| crystal | symmetry | system | functional | lattice constant a [Å] | lattice constant c [Å] | density [g/cm³] | mean distance to the nearest neighbour [Å] | shortest distance from Ti to its first shell of neighbours [Å] | longest distance from Ti to its first shell of neighbours [Å] | measured |
|---|---|---|---|---|---|---|---|---|---|---|
| Ti₂Ga | P6₃/mmc | -3% biaxial strain in the (0001) plane | DFT-PBEsol | 4.341 | 5.480 | 6.145 | 2.584 | 2.506 | 2.856 | unstrained Ti2Ga (B8_2, P63/mmc): a = 4.51, c = 5.5 Å |